Simulation summary

Task: estimate the GGA-PBEsol result for a F_i[0] center in λ-manganese(IV) oxide (24-atom simulation cell, O-rich chemical potentials) (remark: not the ground state).
Answer: energy of formation 1.54 eV

Q: What does GGA-PBEsol give for a Si_Fe[0] center (site 1 of 2) in Fe2LaSi in R3m, rhombohedral (32-site supercell, all Δμ = 0 relative to the elemental phases)?
A: The energy of formation is -1.15 eV.

Task: estimate the GGA-PBEsol result for neutral antisite vanadium on the Hf sublattice in VTi2HfN4 in P4mm, tetragonal (32-site supercell, all Δμ = 0 relative to the elemental phases) (remark: doubtful: the cells may be in different spin or electronic states, so their differences needn't come from the stated change).
Answer: energy of formation 1.29 eV

Q: What does GGA-PBEsol give for a N_i[0] center in W2Ta in I4/mmm, tetragonal (27-atom simulation cell, W-rich chemical potentials)?
A: The energy of formation is -1.02 eV.

Task: estimate the MS-B86bl result for a Zr_Ti[0] center (site 1 of 2) in Ti4ZrN2 in R-3m, rhombohedral (28-site supercell, all Δμ = 0 relative to the elemental phases) (remark: doubtful: it includes the strain energy of another functional's geometry).
Answer: energy of formation 0.33 eV

Task: estimate the PET-OMat-S (machine-learned potential) result for a neutral Zn-on-Au antisite in Zr2AuZn in P4/mmm (32-atom cell, from the pure elements).
Answer: energy of formation 0.53 eV

Task: estimate the SevenNet-0 (machine-learned potential) result for a V_Ni[0] center (8-fold site) in Sn3Cu2AuNi6 in I4/mmm, tetragonal (24-site supercell, all Δμ = 0 relative to the elemental phases) (remark: doubtful: it relaxed to a cell whose proportions differ from the given one's by over 8%).
Answer: energy of formation 0.26 eV

Q: What does DFT-LDA give for a neutral Cu-on-S antisite in Cu2ZrSSeTe in P-1 (24-atom cell, from the pure elements) (remark: doubtful: it includes the strain energy of another functional's geometry)?
A: The energy of formation is 4.69 eV.

Q: What does PET-OMat-S (machine-learned potential) give for an As_Sn[0] center (8-fold site) in Sn3As2Se6 in P-3, trigonal (33-site supercell, all Δμ = 0 relative to the elemental phases)?
A: The energy of formation is 1.46 eV.

Task: estimate the MACE-MPA-0 (machine-learned potential) result for a neutral Ir vacancy in MgIr2O6 in P42/mnm (36-atom cell, from the pure elements).
Answer: energy of formation 4.68 eV

Task: estimate the rVV10 result for a S_In[0] center (site 3 of 4) in Ga4In4SSe7 in Cm, monoclinic (48-site supercell, all Δμ = 0 relative to the elemental phases) (remark: doubtful: it relaxed to a cell whose proportions differ from the given one's by over 8%).
Answer: energy of formation 1.88 eV

Q: What does mBEEF give for a Ta_i[0] center in Mo2Ta2Se5Te3 in P3m1, trigonal (36-site supercell, all Δμ = 0 relative to the elemental phases) (remark: doubtful: it includes the strain energy of another functional's geometry)?
A: The energy of formation is 1.87 eV.

Q: What does GGA-PBEsol give for a neutral N vacancy in Ti4AuInN2 in P-6m2 (32-atom cell, from the pure elements)?
A: The energy of formation is 4.84 eV.

Task: estimate the MS0 result for a V_Se[0] center in As3Se2 in R-3m, rhombohedral (35-atom simulation cell, As-rich chemical potentials) (remark: doubtful: it includes the strain energy of another functional's geometry).
Answer: energy of formation -0.35 eV

Q: What does GGA-PBEsol give for a neutral Ga-on-Pt antisite in Zr2PtGa3 in P63/mmc (36-atom cell, from the pure elements)?
A: The energy of formation is 1.26 eV.

Task: estimate the r2SCAN+SOC result for a Ti_Ta[0] center in Mo5Ta2Ti in I4/mmm, tetragonal (32-site supercell, all Δμ = 0 relative to the elemental phases) (remark: doubtful: it includes the strain energy of another functional's geometry).
Answer: energy of formation 0.31 eV

Q: What does r²SCAN give for a V_In[0] center (site 6 of 6) in In6N5As in P3m1, trigonal (36-site supercell, all Δμ = 0 relative to the elemental phases)?
A: The energy of formation is 5.07 eV.

Task: estimate the MACE-MPA-0+D3(BJ) (machine-learned potential) result for a V_H[0] center (site 2 of 2) in HfTeH2 in R3m, rhombohedral (64-site supercell, all Δμ = 0 relative to the elemental phases).
Answer: energy of formation 0.59 eV

Q: What does HSE06+D3(BJ) give for a Cu_i[0] center in P (elemental phosphorus) in Amm2, orthorhombic (24-site supercell, all Δμ = 0 relative to the elemental phases) (remark: doubtful: it includes the strain energy of another functional's geometry)?
A: The energy of formation is 0.37 eV.

Task: estimate the GGA-PBEsol result for a Cu_S[0] center in HgCuSI in Pna21, orthorhombic (32-site supercell, all Δμ = 0 relative to the elemental phases) (remark: doubtful).
Answer: energy of formation 2.07 eV

Task: estimate the MACE-MPA-0 (machine-learned potential) result for a V_Pt[0] center (next to 2 Hf, 8 Pt and 2 Sc) in Pt6HfSc in P4/mmm, tetragonal (32-site supercell, all Δμ = 0 relative to the elemental phases).
Answer: energy of formation 2.11 eV

Q: What does HSE give for a La_i[0] center in LaCa6Te8 in I4/mmm, tetragonal (30-site supercell, all Δμ = 0 relative to the elemental phases) (remark: doubtful: it includes the strain energy of another functional's geometry)?
A: The energy of formation is -5.46 eV.

Q: What does GGA-PBEsol give for a V_La[0] center (site 1 of 3) in Au4La3Sr in P4/mmm, tetragonal (32-site supercell, all Δμ = 0 relative to the elemental phases)?
A: The energy of formation is 1.80 eV.

Q: What does MS0 give for a Pd_Sc[0] center in CuPdSc2 in Fm-3m, cubic (32-site supercell, all Δμ = 0 relative to the elemental phases) (remark: doubtful: it includes the strain energy of another functional's geometry)?
A: The energy of formation is 0.47 eV.

Q: What does r²SCAN give for a Cr_Ta[0] center (site 2 of 3) in CrNb2Ta3C6 in P3m1, trigonal (48-site supercell, all Δμ = 0 relative to the elemental phases)?
A: The energy of formation is 1.84 eV.

Q: What does r²SCAN give for a Mo_i[0] center in Mo6CaTe6 in P-6, hexagonal (26-site supercell, all Δμ = 0 relative to the elemental phases)?
A: The energy of formation is 3.43 eV.

Q: What does PET-OMat-S (machine-learned potential) give for a neutral Pt vacancy (site 1 of 4) in WMn2Pt9 in P4/mmm (24-atom cell, from the pure elements)?
A: The energy of formation is 1.70 eV.

Q: What does GGA-PBEsol give for a La_i[0] center in InLa4Ge in P21/m, monoclinic (24-site supercell, all Δμ = 0 relative to the elemental phases)?
A: The energy of formation is 0.41 eV.

Task: estimate the DFT-LDA result for a Ga_Al[0] center (site 3 of 3) in Al5GaAs6 in Pmm2, orthorhombic (24-site supercell, all Δμ = 0 relative to the elemental phases) (remark: doubtful: it includes the strain energy of another functional's geometry).
Answer: energy of formation 0.33 eV

Q: What does HSE give for a V_Te[0] center in a sheet of AlGeTe3 (40-site supercell, all Δμ = 0 relative to the elemental phases) (remark: doubtful: it includes the strain energy of another functional's geometry)?
A: The energy of formation is 1.08 eV.

Task: estimate the PET-OMat-S (machine-learned potential) result for a Ni_Sn[0] center in Sn2NiY6 in P-62m, hexagonal (27-site supercell, all Δμ = 0 relative to the elemental phases).
Answer: energy of formation 1.60 eV

Task: estimate the r2SCAN+SOC result for a H_i[0] center in AlMo2WN4 in P3m1, trigonal (32-site supercell, all Δμ = 0 relative to the elemental phases) (remark: doubtful: it includes the strain energy of another functional's geometry).
Answer: energy of formation -0.49 eV